DFT results

C1 Cr4 Mo4 N7 in P3m1 (+2.4% biaxial strain in the (0001) plane) was studied in PBE (remark: doubtful), where its average DOS within approximately ±0.4 eV of the Fermi level equals 0.626 states/eV per atom, its total energy per atom referenced to zero strain equals 20.73 meV/atom and its half-trace of the in-plane stress tensor (compression negative) equals 14.51 GPa.
MnFe2Co9 in P4/mmm was studied in AM05, where its average DOS within approximately ±0.4 eV of the Fermi level equals 1.368 states/eV per atom, its spin polarisation near the Fermi level equals -34.65 % and its largest atomic spin magnetic moment equals 2.588 μ_B.
AuInSnO4 in Pmc21 was studied in PBE (remark: doubtful), where its average DOS within approximately ±0.4 eV of the Fermi level equals 0.085 states/eV per atom.
S5 Te3 V2 W2 in Cm (-1.2% biaxial strain in the (100) plane) was studied in rev-vdW-DF2 (remark: doubtful), where its average DOS within approximately ±0.4 eV of the Fermi level equals 0.474 states/eV per atom.
S7 Sn4 Te1 in P3m1 was studied in r2SCAN+D3(BJ), where its average DOS within approximately ±0.4 eV of the Fermi level equals 0.123 states/eV per atom.
Within SCAN, MgRh6P4 in P-6m2 is found to have an average DOS within approximately ±0.4 eV of the Fermi level of 0.418 states/eV per atom.
NbSnS4 in P2/m (on the lattice of VSnS4) was studied in rVV10, where its average DOS within approximately ±0.4 eV of the Fermi level equals 0.351 states/eV per atom.
Ni5Ge3 in C2/c (at 20 GPa) was studied in PW91, where its average DOS within approximately ±0.4 eV of the Fermi level equals 0.515 states/eV per atom.
Fe1 Mn7 Ni8 in Fmmm was studied in PBE, where its average DOS within approximately ±0.4 eV of the Fermi level equals 0.816 states/eV per atom, its spin polarisation near the Fermi level equals -49.62 % and its largest atomic spin magnetic moment equals 3.462 μ_B.
Li13Sn5 in P-3m1 (-1.6% uniaxial strain along [1-100]) was studied in PBEsol, where its average DOS within approximately ±0.4 eV of the Fermi level equals 0.185 states/eV per atom, its total energy per atom referenced to zero strain equals 0.990 meV/atom and its uniaxial normal stress (compression negative) equals -1.080 GPa.
Cr4 Mo3 N8 Zr1 in Cm (-3.6% uniaxial strain along [010], other dimensions held) was studied in PBEsol, where its average DOS within approximately ±0.4 eV of the Fermi level equals 0.530 states/eV per atom, its total energy per atom referenced to zero strain equals 22.12 meV/atom and its uniaxial normal stress (compression negative) equals -22.06 GPa.
Within rev-vdW-DF2, Mo2 Re1 S8 W1 in Pmm2 (-2.4% uniaxial strain along [010]) is found to have an average DOS within approximately ±0.4 eV of the Fermi level of 0.244 states/eV per atom, a total energy per atom referenced to zero strain of 2.201 meV/atom and a uniaxial normal stress (compression negative) of -1.500 GPa.